* HfSnTe2 (space group P4mm): r2SCAN+rVV10 (remark: doubtful: the cell and its end members may not have kept one structure) energy of mixing from HfTe and SnTe in the P4/nmm structure 218.1 meV/atom